DFT results

1. baddeleyite (zirconium dioxide), Ag-for-Zr substitution (Ag_Zr), charge 0, spin 1/2, about C1 symmetry, nucleus: Zr with 7 O at 2.05 to 2.29 Å, 2.12 Å from the atom with the most spin: r2SCAN on HSE06 geometries (remark: a lower, rearranged state exists; the isotropic part lacks core polarization; in a test radical the isotropic part was over 25% off the all-electron value) axial ⁹¹Zr hyperfine coupling b (A∥ = a + 2b) 0.57 MHz